crystal  space group  system  functional  remark  result
Al1 C2 In1 V4  P-6m2  neutral Al(V) defect (site 2 of 2), 32 atoms/cell  LDA  -  density of electronic states g(E) within roughly 0.4 eV on either side of the Fermi level 0.575 states/eV per atom
Cl1 La5 Sn3  P63/mcm  C(Cl) defect, 1-in-4 replacement  r2SCAN+SOC  -  density of electronic states g(E) within roughly 0.4 eV on either side of the Fermi level 0.647 states/eV per atom
Ir1 Sn1 U1  P-62m  Fe(Ir) defect (next to 6 Sn and 3 U), dopant: Fe, 11.1%  r2SCAN  doubtful  density of electronic states g(E) within roughly 0.4 eV on either side of the Fermi level 0.835 states/eV per atom; spin polarisation in the vicinity of the Fermi level 67.49 %; highest spin moment of any atom 2.225 Bohr magnetons
Al4 Mo1 Ru1  Cmmm  Ga(Al) defect (next to 9 Al, 2 Mo and 3 Ru), 1-in-24 replacement  r2SCAN  -  density of electronic states g(E) within roughly 0.4 eV on either side of the Fermi level 0.809 states/eV per atom
C4 Mo1 Ti1 Zr2  P-1  -  PBEsol  -  density of electronic states g(E) within roughly 0.4 eV on either side of the Fermi level 0.335 states/eV per atom
As2 La4 S1 Te1  Imma  -  HISS  -  density of electronic states g(E) within roughly 0.4 eV on either side of the Fermi level 0.320 states/eV per atom
Mo1 Nb2 W1  P4/mmm  neutral Nb(W) defect, 32 atoms/cell  HSE06  -  density of electronic states g(E) within roughly 0.4 eV on either side of the Fermi level 0.622 states/eV per atom
CeSF  P4/nmm  neutral F vacancy, 24-atom cell  HSE06  doubtful: the cells may be in different spin or electronic states, so their differences needn't come from the stated change  density of electronic states g(E) within roughly 0.4 eV on either side of the Fermi level 0.060 states/eV per atom; spin polarisation in the vicinity of the Fermi level 56.36 %; highest spin moment of any atom 0.985 Bohr magnetons